Simulation summary

Calculations on intact adsorbed SiHMe3 on dehydrated a-SiO₂ surface carrying free OH groups (1.4 per nm²) alongside strained, exposed Si atoms (adsorbate coverage of 0.69 per nm²) with r2SCAN on r2SCAN+rVV10 geometries (remark: one small patch, and a learned potential made the glass; the surface is metastable, as it has a lower form; at best metastable, as a reacted form is lower) yield a ΔE_vac (adsorbate-covered minus adsorbate-free surface) of -0.88 eV.